Computed values

Crystal	Space group	Method	Remark	Lowest optical phonon at the zone centre (negative if imaginary) [cm⁻¹]
ordered Cd0.625Zn0.375S0.875Te0.125	Cm	Stillinger-Weber (force field)	-	76.56
As1 Fe1 Nb1	P-62m	r²SCAN	not the ground state; doubtful: it relaxed to a cell whose proportions differ from the given one's by over 8%	96.29